* zinc-blende SiGe (F-43m), interstitial H next to interstitial O, an ordered alloy, charge -1, Cs symmetry, local vibrational mode: the 7th highest of 8, in a phonon gap: r2SCAN angle of the motion from a ⟨111⟩ direction (for the defect's O) 27 degrees